Simulation summary

According to r²SCANh, LiNbO3-type zinc metatitanate (remark: without LO-TO splitting) has a highest optical phonon frequency at Γ of 801 cm^-1.